First-principles data

the SrIrO3 (130) surface (Cmcm, #63) was studied in r2SCAN, where its γ_surf equals 1.17 J m-2.
Within PBEsol, the (10-17) surface of Sc4As3Te (R-3m) is found to have a γ_surf of 1.02 J m-2.